Task: estimate the r2SCAN+U result for Np5 O18 Sr5 in P-1.
Answer: mean atomic volume 15.2 Å3/atom

Q: What does r²SCAN give for N1 Nb6 P2 in C2/m?
A: The average Bader volume per Nb atom is 15.0 Å^3, the average Bader volume per P atom is 17.6 Å^3 and the average Bader volume per N atom is 10.2 Å^3.